Relaxed structures from a DFT study of a C dangling bond (backed by three Si) near the interface of SiO2 on the polar faces of 4H-SiC

They can include metastable forms and reference structures, such as a clean host or a free molecule. Learned potentials proposed many of the starting structures, and made any amorphous part.

A reaction's end (C91H9O63Si120, charge -1), relaxed in r2SCAN:
283
Lattice="11.0972 0 0 -0.4268 11.089 0 -0.8096 0.6209 25.9901" pbc="T T T"
C 4.037 4.64 0.5
C 0.992 5.263 0.621
C 3.133 7.644 0.613
C 7.931 1.076 0.744
C 4.905 1.634 0.672
C 6.101 6.888 0.743
C 8.25 9.044 0.742
C 10.814 0.16 0.786
C 1.854 2.39 0.78
C 9.966 3.093 0.844
C 6.98 3.888 0.824
Si 10.724 6.604 0.83
C 0.163 8.4 0.767
C 5.274 9.834 0.793
C 2.291 10.582 0.76
C 8.938 6.038 0.901
Si 3.593 2.907 1.238
Si 2.717 5.864 1.155
Si 5.7 5.143 1.316
Si 4.828 8.105 1.345
Si 1.857 8.838 1.345
Si 7.006 10.344 1.279
Si 1.43 0.681 1.394
Si 6.557 2.183 1.377
Si 0.575 3.611 1.384
Si 7.782 7.341 1.429
Si 9.959 9.538 1.4
Si 3.999 11.053 1.376
Si 9.598 1.401 1.514
Si 8.668 4.335 1.467
C 2.719 5.856 3.113
C 3.59 2.91 3.171
C 5.69 5.126 3.216
C -0.274 6.58 3.168
C 4.836 8.091 3.231
C 1.871 8.817 3.231
C 6.997 10.331 3.205
C 1.436 0.681 3.273
C 6.559 2.159 3.263
C 0.587 3.628 3.264
C 8.689 4.351 3.321
C 7.818 7.354 3.291
C 9.966 9.54 3.273
C 3.998 11.044 3.256
C 9.565 1.4 3.35
Si 2.305 4.143 3.812
Si 4.404 6.356 3.826
Si 1.407 7.066 3.783
Si 9.576 7.787 3.846
Si 6.134 0.44 3.873
Si 3.151 1.191 3.861
Si 0.177 1.917 3.921
Si 8.265 2.64 3.92
Si 5.276 3.4 3.853
Si 10.418 4.9 3.851
Si 7.403 5.611 3.875
Si 6.549 8.593 3.861
Si 3.562 9.313 3.872
Si 0.585 10.034 3.879
Si 8.694 10.76 3.908
C 2.314 4.134 5.734
C 4.421 6.354 5.736
C 1.456 7.079 5.723
C 6.136 0.425 5.769
C 3.153 1.182 5.768
C 0.17 1.907 5.801
C 8.264 2.633 5.798
C 5.282 3.389 5.758
C 10.413 4.861 5.762
C 7.407 5.605 5.767
C 9.557 7.814 5.761
C 6.551 8.581 5.76
C 3.572 9.312 5.77
C 0.591 10.038 5.779
C 8.691 10.761 5.792
Si 1.45 0.675 6.403
Si 9.55 1.4 6.394
Si 6.554 2.144 6.389
Si 3.58 2.903 6.387
Si 0.606 3.643 6.372
Si 8.704 4.371 6.371
Si 5.697 5.122 6.367
Si 2.723 5.858 6.369
Si -0.246 6.586 6.356
Si 7.84 7.339 6.36
Si 4.85 8.076 6.377
Si 1.871 8.796 6.378
Si 9.98 9.531 6.393
Si 6.984 10.287 6.406
Si 4.003 11.032 6.395
C -0.238 6.587 8.248
C 7.838 7.339 8.245
C 1.452 0.674 8.299
C 9.553 1.395 8.271
C 6.553 2.132 8.275
C 3.586 2.891 8.293
C 0.618 3.634 8.262
C 8.707 4.363 8.258
C 5.699 5.117 8.255
C 2.73 5.848 8.28
C 4.858 8.069 8.277
C 1.879 8.799 8.281
C 9.986 9.539 8.287
C 6.989 10.287 8.301
C 4.007 11.025 8.296
Si 6.968 3.864 8.844
Si 9.139 6.119 8.829
Si 7.85 0.923 8.924
Si 4.855 1.657 8.944
Si 1.882 2.406 8.925
Si 10.015 3.112 8.855
Si 4.005 4.615 8.919
Si 1.026 5.352 8.909
Si 6.14 6.837 8.892
Si 3.16 7.569 8.917
Si 0.172 8.303 8.902
Si 8.274 9.05 8.907
Si 5.283 9.788 8.927
Si 2.304 10.524 8.917
Si -0.689 11.268 8.913
C 10.03 3.095 10.722
C 6.964 3.849 10.699
C 9.141 6.119 10.684
C 7.858 0.923 10.838
C 1.886 2.409 10.838
C 4.016 4.611 10.832
C 1.03 5.343 10.827
C 6.145 6.83 10.794
C 3.171 7.568 10.829
C 0.173 8.295 10.8
C 8.277 9.044 10.806
C 5.289 9.784 10.835
C 2.305 10.523 10.811
C -0.689 11.273 10.81
C 4.858 1.651 10.877
Si 8.712 4.354 11.111
Si 1.452 0.675 11.416
Si 5.75 5.093 11.396
Si -0.278 6.561 11.403
Si 7.862 7.298 11.395
Si 1.876 8.798 11.426
Si 9.994 9.541 11.405
Si 7.003 10.276 11.445
Si 9.568 1.425 11.462
Si 6.585 2.163 11.459
Si 3.58 2.901 11.503
Si 0.583 3.622 11.462
Si 2.743 5.844 11.46
Si 4.881 8.059 11.468
Si 4.001 10.997 11.483
C 8.721 4.333 12.838
C 1.461 0.673 13.277
C 5.798 5.075 13.281
C -0.302 6.529 13.309
C 7.884 7.265 13.294
C 1.863 8.791 13.306
C 10.001 9.553 13.28
C 7.009 10.269 13.333
C 6.602 2.169 13.398
C 0.548 3.622 13.422
C 2.766 5.855 13.371
C 4.903 8.049 13.414
C 4.004 10.974 13.409
C 9.568 1.446 13.45
C 3.567 2.916 13.468
Si 7.619 5.434 13.81
Si 8.339 2.874 13.897
Si 10.178 4.789 13.864
Si 4.538 6.294 13.932
Si 1.403 7.068 13.908
Si 9.58 7.808 13.857
Si 0.603 10.04 13.896
Si 8.713 10.769 13.947
Si 6.159 0.413 13.963
Si 3.15 1.143 13.967
Si 0.211 1.869 14.006
Si 5.331 3.406 13.972
Si 2.234 4.188 14.046
Si 6.646 8.519 13.971
Si 3.543 9.209 14.042
C 8.7 4.403 15.163
H 1.242 7.14 15.355
O 9.525 7.932 15.491
O 0.663 10.204 15.545
O 2.954 1.023 15.601
O 5.497 3.616 15.607
O 4.784 6.161 15.565
O 6.973 8.547 15.607
O 8.717 10.502 15.583
O 5.653 11.459 15.579
O 0.425 1.653 15.67
O 1.998 4.462 15.667
O 3.327 8.926 15.664
Si 8.47 8.988 16.145
Si 1.531 0.537 16.229
H 8.68 4.442 16.249
Si 5.186 4.911 16.53
Si 6.255 0.665 17.139
H 10.416 1.702 17.103
Si 2.398 5.114 17.102
O 2.423 6.731 17.104
Si 3.083 8.218 17.118
O 7.476 1.7 17.322
O 3.885 4.575 17.426
O 4.913 1.368 17.717
O 6.287 5.269 17.654
O 8.739 8.914 17.712
O 4.547 8.122 17.79
O 1.236 11.486 17.826
O 6.109 10.327 17.865
O 10.037 1.461 17.961
O 2.109 9.088 18.073
O 1.502 4.529 18.313
Si 8.627 2.085 18.39
O 8.726 3.712 18.471
Si 5.586 9.002 18.647
O 8.959 6.422 18.688
Si 8.398 7.927 18.944
Si 1.487 10.309 18.938
Si 4.586 2.148 19.099
O 6.784 8.001 19.071
O 3.018 2.505 19.162
Si 5.912 4.984 19.248
O 5.51 3.425 19.355
Si 8.733 5.002 19.456
Si 1.93 3.603 19.592
O 0.058 10 19.611
O 8.196 1.405 19.797
H 4.873 5.872 19.756
O 4.846 9.509 19.975
O 0.583 2.89 20.139
O 7.264 5.145 20.127
O 2.508 10.646 20.173
O 4.992 1.12 20.268
O 9.077 8.522 20.268
O 9.858 4.76 20.575
Si 4.066 10.731 20.669
O 2.57 4.499 20.804
Si -0.971 9.628 20.803
Si -0.437 3.52 21.247
Si 8.708 1.106 21.301
O 9.268 10.9 21.328
O 1.374 6.669 21.58
O 9.61 2.396 21.726
O -0.113 8.931 21.987
Si 1.805 5.171 22.075
O 7.377 0.895 22.227
O 4.534 10.647 22.213
O 0.537 4.162 22.388
Si 0.422 7.534 22.584
O -0.778 6.47 22.848
Si 5.639 11.48 23.082
O 2.635 5.401 23.436
O 5.229 1.507 23.865
O 1.297 7.816 23.923
O 8.865 4.64 24.21
O 4.248 3.694 24.284
Si 9.967 5.895 24.315
O 5.077 6.035 24.338
O 3.998 8.288 24.298
O 2.292 10.122 24.312
O 6.151 10.557 24.287
O -0.033 11.368 24.333
O 2.644 1.604 24.369
O 9.73 2.144 24.357
O 6.773 8.176 24.381
O 8.686 10.463 24.366
Si 3.715 5.155 24.621
Si 4.105 2.193 24.783
Si 2.46 8.577 24.751
Si 10.025 0.637 24.917
Si 5.333 7.544 24.875
Si 7.349 9.659 24.883
Si 1.469 11.361 24.91
Si 8.777 3.245 25.098
O 9.631 7.257 25.075
O 0.175 5.367 25.198
O 7.421 2.219 25.338
H 0.962 3.028 25.677
H 6.232 4.497 25.722
H -0.618 9.196 25.675
H 4.431 10.463 25.691
H 7.85 6.58 25.838

A reaction's end (C91H9O63Si120, charge -1), relaxed in r2SCAN:
283
Lattice="11.0972 0 0 -0.4268 11.089 0 -0.8096 0.6209 25.9901" pbc="T T T"
C 4.062 4.629 0.501
C 4.926 1.634 0.645
C 3.169 7.619 0.629
C 7.952 1.028 0.737
C 0.973 5.297 0.731
C 6.156 6.851 0.697
C 8.271 9.024 0.704
C 10.846 0.11 0.764
C 1.88 2.38 0.761
C 10.001 3.049 0.786
C 7.027 3.885 0.771
C 9.179 6.061 0.815
C 0.18 8.283 0.806
C 5.3 9.809 0.788
C 2.314 10.555 0.76
Si 3.627 2.897 1.225
Si 2.76 5.841 1.166
Si 6.609 2.233 1.304
Si 8.666 4.301 1.349
Si 5.787 5.077 1.262
Si 7.849 7.309 1.343
Si 4.882 8.071 1.329
Si 1.893 8.812 1.339
Si 7.028 10.324 1.273
Si 1.454 0.659 1.375
Si 0.589 3.574 1.377
Si -0.234 6.575 1.434
Si 9.979 9.496 1.372
Si 4.035 11.046 1.356
Si 9.621 1.366 1.49
C 2.749 5.839 3.127
C 6.592 2.134 3.233
C 3.619 2.895 3.161
C 5.719 5.115 3.2
C 7.873 7.313 3.233
C 4.876 8.067 3.218
C 1.903 8.801 3.232
C 7.031 10.303 3.197
C 4.032 11.032 3.241
C 1.466 0.665 3.26
C 9.599 1.385 3.331
C 0.617 3.606 3.263
C 8.744 4.356 3.263
C -0.221 6.568 3.291
C 9.998 9.517 3.259
Si 3.185 1.177 3.848
Si 5.319 3.384 3.826
Si 2.34 4.121 3.813
Si 7.435 5.58 3.842
Si 4.451 6.332 3.819
Si 1.496 7.066 3.845
Si 6.59 8.563 3.831
Si 6.171 0.43 3.854
Si 0.206 1.893 3.913
Si 8.29 2.636 3.875
Si 10.437 4.837 3.885
Si 9.578 7.797 3.881
Si 3.607 9.303 3.857
Si 0.617 10.022 3.874
Si 8.722 10.749 3.892
C 5.312 3.377 5.743
C 2.342 4.122 5.735
C 7.441 5.592 5.748
C 4.45 6.342 5.734
C 1.492 7.071 5.749
C 6.588 8.56 5.739
C 6.167 0.41 5.758
C 3.183 1.17 5.76
C 0.199 1.894 5.795
C 8.296 2.628 5.77
C 10.445 4.847 5.775
C 9.583 7.804 5.771
C 3.605 9.301 5.76
C 0.62 10.026 5.775
C 8.722 10.751 5.78
Si 1.48 0.667 6.398
Si 9.576 1.394 6.381
Si 6.584 2.134 6.37
Si 3.614 2.891 6.38
Si 0.639 3.627 6.377
Si 8.727 4.358 6.366
Si 5.728 5.107 6.354
Si 2.761 5.842 6.379
Si -0.217 6.574 6.368
Si 7.862 7.321 6.359
Si 4.882 8.063 6.368
Si 1.906 8.795 6.385
Si 10.008 9.528 6.394
Si 7.012 10.273 6.391
Si 4.036 11.023 6.386
C 5.725 5.111 8.247
C 7.861 7.331 8.243
C 1.478 0.669 8.295
C 9.576 1.391 8.261
C 6.58 2.126 8.263
C 3.612 2.885 8.288
C 0.643 3.627 8.264
C 8.73 4.357 8.254
C 2.757 5.841 8.285
C -0.214 6.582 8.252
C 4.885 8.064 8.271
C 1.906 8.796 8.283
C 10.01 9.534 8.286
C 7.014 10.278 8.291
C 4.033 11.02 8.291
Si 6.992 3.857 8.838
Si 9.161 6.113 8.83
Si 7.873 0.917 8.915
Si 4.882 1.652 8.938
Si 1.909 2.401 8.925
Si 10.038 3.106 8.852
Si 4.033 4.608 8.917
Si 1.051 5.346 8.912
Si 6.163 6.83 8.889
Si 3.187 7.565 8.917
Si 0.196 8.3 8.903
Si 8.295 9.045 8.905
Si 5.308 9.784 8.922
Si 2.33 10.523 8.917
Si -0.666 11.266 8.909
C 10.049 3.096 10.719
C 6.983 3.849 10.695
C 9.16 6.12 10.684
C 7.877 0.923 10.832
C 1.906 2.409 10.837
C 4.036 4.61 10.831
C 1.049 5.343 10.828
C 6.164 6.83 10.793
C 3.191 7.568 10.83
C 0.192 8.296 10.8
C 8.294 9.046 10.806
C 5.308 9.785 10.833
C 2.325 10.524 10.811
C -0.669 11.274 10.806
C 4.878 1.651 10.874
Si 8.73 4.355 11.111
Si 1.47 0.675 11.417
Si 5.769 5.093 11.396
Si -0.26 6.562 11.405
Si 7.88 7.3 11.396
Si 1.895 8.8 11.427
Si 10.012 9.543 11.405
Si 7.019 10.28 11.447
Si 9.585 1.426 11.457
Si 6.604 2.164 11.456
Si 3.599 2.901 11.505
Si 0.602 3.622 11.462
Si 2.762 5.844 11.461
Si 4.9 8.061 11.469
Si 4.02 10.999 11.484
C 8.737 4.34 12.837
C 1.475 0.678 13.277
C 5.813 5.081 13.281
C -0.288 6.535 13.312
C 7.898 7.272 13.298
C 1.876 8.797 13.306
C 10.014 9.56 13.278
C 7.019 10.28 13.339
C 9.583 1.454 13.442
C 6.618 2.177 13.394
C 0.563 3.627 13.422
C 2.78 5.859 13.372
C 4.917 8.056 13.417
C 4.018 10.981 13.411
C 3.581 2.921 13.473
Si 7.634 5.439 13.811
Si 8.353 2.88 13.894
Si 10.193 4.794 13.865
Si 4.551 6.3 13.932
Si 1.418 7.074 13.909
Si 9.593 7.816 13.862
Si 0.616 10.046 13.898
Si 8.727 10.779 13.941
Si 6.167 0.429 13.974
Si 3.162 1.148 13.973
Si 0.224 1.875 14.004
Si 5.346 3.413 13.972
Si 6.66 8.528 13.976
Si 3.555 9.217 14.043
Si 2.245 4.196 14.055
C 8.716 4.408 15.163
H 1.259 7.148 15.356
O 9.535 7.95 15.495
O 0.669 10.214 15.548
O 6.057 0.434 15.592
O 2.957 1.028 15.606
O 5.508 3.625 15.606
O 4.786 6.166 15.564
O 6.985 8.568 15.612
O 8.732 10.525 15.576
O 0.428 1.662 15.669
O 1.992 4.481 15.675
O 3.327 8.945 15.664
Si 8.484 9.014 16.145
Si 1.531 0.547 16.235
H 8.695 4.448 16.249
Si 5.184 4.916 16.53
H 10.392 1.749 17.105
Si 2.398 5.133 17.113
O 2.443 6.751 17.109
Si 3.08 8.247 17.124
Si 6.217 0.75 17.154
O 7.442 1.788 17.324
O 3.881 4.571 17.422
O 4.877 1.457 17.747
O 6.278 5.29 17.654
O 8.754 8.968 17.712
O 4.543 8.18 17.796
O 1.225 11.508 17.836
O 6.077 10.408 17.874
O 10.006 1.521 17.962
O 2.092 9.109 18.076
O 1.501 4.584 18.341
Si 8.6 2.154 18.396
O 8.727 3.777 18.514
Si 5.578 9.069 18.648
O 8.96 6.489 18.695
Si 8.395 7.992 18.947
Si 1.479 10.329 18.952
Si 4.558 2.219 19.149
O 6.781 8.068 19.051
O 2.998 2.61 19.288
Si 5.889 5.043 19.251
O 5.502 3.484 19.399
Si 8.714 5.082 19.48
Si 1.885 3.71 19.672
H 4.835 5.933 19.726
O 0.063 10.018 19.653
O 8.149 1.457 19.785
O 4.849 9.556 19.989
O 7.237 5.244 20.123
O 0.53 2.999 20.203
O 2.507 10.677 20.174
O 4.976 1.165 20.289
O 9.049 8.592 20.281
O 9.808 4.871 20.64
Si 4.06 10.772 20.684
Si -1.004 9.696 20.828
O 2.439 4.659 20.888
Si 8.661 1.169 21.29
Si -0.513 3.607 21.306
O 9.254 10.993 21.305
O 9.518 2.482 21.723
O 1.052 6.704 21.749
O -0.225 9.029 22.078
O 7.347 0.919 22.215
Si 1.66 5.26 22.193
O 4.514 10.679 22.231
H 6.704 3.982 22.268
O 0.417 4.224 22.498
H 6.167 3.744 22.721
Si 0.2 7.638 22.767
Si 5.62 11.526 23.089
O 9.973 6.795 23.203
O 2.53 5.535 23.52
O 5.221 1.573 23.848
O 1.152 7.916 24.047
O 8.854 4.464 24.095
O 4.05 3.688 24.178
O 9.772 2.052 24.315
O 5.062 6.003 24.267
O 3.951 8.208 24.279
O 6.687 8.238 24.279
O 2.373 10.112 24.332
O 8.698 10.388 24.331
O 6.148 10.633 24.308
O -0.011 11.242 24.336
O 2.621 1.57 24.363
Si 9.595 5.879 24.481
Si 3.694 5.17 24.614
Si 4.066 2.213 24.761
Si 5.328 7.5 24.823
Si 2.451 8.56 24.773
Si 7.315 9.664 24.843
Si 1.49 11.316 24.908
Si 9.62 11.643 24.89
Si 8.776 3.13 25.052
O 7.49 2.058 25.322
O -0.083 5.665 25.287
O 8.577 6.792 25.357
H 0.987 3.011 25.656
H -0.65 8.856 25.701
H 4.462 10.441 25.685

A reaction's end (C91H9O63Si120, charge -1), relaxed in HSE06:
283
Lattice="11.0972 0 0 -0.4268 11.089 0 -0.8096 0.6209 25.9901" pbc="T T T"
C 4.036 4.639 0.513
C 0.993 5.259 0.639
C 3.13 7.643 0.629
C 4.908 1.633 0.686
C 10.814 0.161 0.808
C 7.935 1.083 0.756
C 1.856 2.388 0.799
C 6.979 3.888 0.84
C 6.098 6.888 0.76
C 0.161 8.398 0.789
C 8.245 9.049 0.757
C 5.275 9.835 0.808
C 2.291 10.582 0.781
C 9.968 3.093 0.87
C 8.937 6.039 0.924
Si 10.725 6.6 0.873
Si 2.716 5.862 1.173
Si 3.596 2.906 1.253
Si 5.697 5.142 1.329
Si 7.006 10.351 1.296
Si 1.431 0.68 1.413
Si 6.558 2.183 1.396
Si 0.578 3.609 1.406
Si 7.779 7.344 1.443
Si 4.825 8.106 1.359
Si 1.856 8.838 1.361
Si 9.956 9.538 1.416
Si 4 11.054 1.391
Si 9.598 1.401 1.536
Si 8.666 4.334 1.485
C 2.72 5.855 3.124
C 3.592 2.909 3.182
C 5.689 5.126 3.227
C -0.273 6.578 3.17
C 4.836 8.091 3.243
C 1.871 8.817 3.244
C 6.997 10.332 3.217
C 1.437 0.68 3.289
C 6.559 2.159 3.277
C 0.589 3.626 3.281
C 8.688 4.35 3.337
C 7.817 7.355 3.303
C 9.965 9.54 3.287
C 3.999 11.044 3.269
C 9.565 1.399 3.369
Si 2.307 4.142 3.823
Si 4.404 6.357 3.835
Si 1.408 7.065 3.792
Si 6.134 0.439 3.884
Si 3.152 1.191 3.872
Si 0.178 1.915 3.934
Si 8.264 2.639 3.932
Si 5.276 3.4 3.863
Si 10.418 4.898 3.86
Si 7.402 5.611 3.883
Si 9.575 7.786 3.854
Si 6.548 8.595 3.87
Si 3.562 9.313 3.882
Si 0.585 10.033 3.889
Si 8.694 10.759 3.92
C 2.316 4.133 5.739
C 4.42 6.354 5.741
C 1.456 7.077 5.726
C 6.136 0.423 5.776
C 3.154 1.181 5.775
C 0.171 1.905 5.81
C 8.264 2.632 5.806
C 5.282 3.389 5.764
C 10.414 4.86 5.766
C 7.406 5.604 5.772
C 9.558 7.812 5.764
C 6.551 8.581 5.764
C 3.573 9.312 5.776
C 0.591 10.037 5.785
C 8.691 10.759 5.8
Si 1.451 0.674 6.406
Si 9.55 1.398 6.397
Si 6.553 2.143 6.392
Si 3.581 2.902 6.391
Si 0.607 3.643 6.374
Si 8.704 4.37 6.372
Si 5.696 5.121 6.369
Si 2.724 5.856 6.372
Si -0.245 6.585 6.357
Si 7.84 7.339 6.359
Si 4.85 8.075 6.38
Si 1.871 8.794 6.38
Si 9.981 9.529 6.395
Si 6.983 10.286 6.411
Si 4.003 11.031 6.398
C -0.236 6.586 8.245
C 7.838 7.339 8.241
C 1.454 0.673 8.299
C 9.553 1.393 8.27
C 6.553 2.129 8.274
C 3.587 2.89 8.293
C 0.62 3.633 8.259
C 8.708 4.361 8.257
C 5.699 5.117 8.253
C 2.731 5.847 8.279
C 4.859 8.068 8.276
C 1.88 8.797 8.28
C 9.987 9.537 8.286
C 6.989 10.286 8.302
C 4.008 11.024 8.296
Si 10.018 3.109 8.848
Si 6.968 3.862 8.836
Si 9.14 6.119 8.82
Si 7.851 0.922 8.921
Si 4.856 1.655 8.943
Si 1.883 2.405 8.922
Si 4.006 4.614 8.915
Si 1.027 5.35 8.905
Si 6.141 6.836 8.887
Si 3.161 7.568 8.914
Si 0.173 8.301 8.897
Si 8.274 9.048 8.902
Si 5.283 9.787 8.925
Si 2.305 10.522 8.914
Si -0.688 11.267 8.909
C 10.034 3.091 10.711
C 6.963 3.847 10.688
C 9.143 6.119 10.671
C 7.859 0.922 10.831
C 1.887 2.408 10.831
C 4.017 4.609 10.823
C 1.032 5.34 10.818
C 6.146 6.83 10.785
C 3.172 7.566 10.821
C 0.174 8.293 10.791
C 8.277 9.043 10.797
C 5.289 9.783 10.829
C 2.307 10.521 10.805
C -0.688 11.272 10.802
C 4.859 1.649 10.872
Si 8.713 4.353 11.087
Si 1.452 0.673 11.404
Si 6.586 2.163 11.448
Si 5.751 5.091 11.383
Si 2.744 5.842 11.448
Si -0.276 6.558 11.39
Si 7.864 7.296 11.381
Si 1.877 8.796 11.415
Si 9.995 9.539 11.392
Si 7.004 10.276 11.434
Si 9.569 1.423 11.453
Si 3.581 2.9 11.495
Si 0.584 3.619 11.453
Si 4.881 8.058 11.458
Si 4.002 10.995 11.477
C 8.723 4.33 12.811
C 1.461 0.671 13.262
C 5.802 5.074 13.263
C -0.3 6.523 13.291
C 7.886 7.26 13.276
C 1.864 8.789 13.291
C 10.002 9.55 13.262
C 7.009 10.268 13.32
C 9.567 1.444 13.434
C 6.605 2.169 13.382
C 0.548 3.619 13.408
C 2.769 5.854 13.354
C 4.905 8.048 13.4
C 4.006 10.973 13.401
C 3.567 2.916 13.456
Si 10.177 4.785 13.839
Si 7.623 5.429 13.784
Si 9.582 7.804 13.835
Si 8.341 2.874 13.87
Si 4.542 6.291 13.914
Si 1.405 7.064 13.889
Si 0.604 10.038 13.877
Si 8.715 10.763 13.928
Si 6.162 0.415 13.952
Si 3.148 1.141 13.953
Si 0.211 1.866 13.99
Si 5.334 3.408 13.953
Si 2.234 4.189 14.03
Si 6.651 8.516 13.95
Si 3.543 9.206 14.028
C 8.703 4.401 15.128
H 1.245 7.133 15.336
O 4.789 6.157 15.543
O 9.529 7.924 15.466
O 0.662 10.203 15.521
O 6.092 0.388 15.568
O 2.945 1.022 15.583
O 5.501 3.621 15.584
O 1.994 4.469 15.648
O 6.979 8.54 15.581
O 3.325 8.922 15.649
O 8.721 10.489 15.56
O 0.42 1.645 15.651
Si 8.474 8.976 16.118
Si 1.525 0.531 16.208
H 8.686 4.439 16.212
Si 5.185 4.911 16.508
Si 6.252 0.676 17.13
H 10.413 1.722 17.086
Si 2.399 5.119 17.08
O 2.425 6.733 17.079
Si 3.078 8.221 17.104
O 7.48 1.694 17.332
O 3.883 4.576 17.398
O 6.278 5.263 17.638
O 4.915 1.391 17.701
O 8.737 8.895 17.685
O 4.534 8.14 17.789
O 1.23 11.471 17.804
O 10.043 1.491 17.947
O 6.087 10.336 17.854
O 2.093 9.079 18.057
O 1.512 4.545 18.301
Si 8.632 2.094 18.39
O 8.714 3.72 18.469
Si 5.58 9.013 18.641
O 8.952 6.423 18.698
Si 8.393 7.93 18.929
Si 1.486 10.303 18.923
Si 4.576 2.158 19.085
O 6.781 8.015 19.054
O 3.009 2.516 19.153
Si 5.895 4.989 19.231
O 5.491 3.435 19.353
Si 8.715 5.003 19.46
Si 1.929 3.622 19.583
O 0.067 10.003 19.619
H 4.857 5.882 19.731
O 8.222 1.415 19.8
O 4.858 9.516 19.979
O 0.579 2.918 20.123
O 7.243 5.151 20.115
O 2.518 10.64 20.147
O 4.983 1.124 20.244
O 9.073 8.537 20.245
O 9.827 4.749 20.587
Si 4.069 10.738 20.657
O 2.568 4.512 20.797
Si -0.97 9.624 20.799
Si -0.437 3.523 21.244
Si 8.721 1.105 21.303
O 9.27 10.892 21.329
O 1.371 6.666 21.595
O 9.635 2.382 21.734
O -0.128 8.91 21.982
Si 1.808 5.169 22.077
O 7.383 0.902 22.221
O 4.536 10.674 22.201
O 0.542 4.161 22.378
Si 0.421 7.528 22.599
O -0.769 6.463 22.884
Si 5.645 11.491 23.078
O 2.636 5.386 23.441
O 5.238 1.512 23.873
O 1.302 7.824 23.928
O 8.869 4.64 24.248
O 4.248 3.693 24.303
O 3.994 8.291 24.32
O 2.285 10.123 24.335
O 6.157 10.561 24.276
O 2.654 1.598 24.389
O 9.72 2.14 24.382
Si 9.967 5.897 24.352
O 5.068 6.039 24.355
O 6.764 8.182 24.406
O 8.687 10.464 24.396
O -0.033 11.377 24.361
Si 3.712 5.152 24.632
Si 4.112 2.191 24.795
Si 2.457 8.579 24.768
Si 10.024 0.638 24.942
Si 5.327 7.546 24.895
Si 7.343 9.666 24.897
Si 1.469 11.364 24.932
Si 8.778 3.243 25.128
O 9.631 7.253 25.111
O 0.17 5.374 25.239
O 7.423 2.223 25.377
H 0.962 3.024 25.697
H 6.231 4.496 25.739
H -0.627 9.183 25.696
H 4.435 10.463 25.705
H 7.86 6.585 25.859
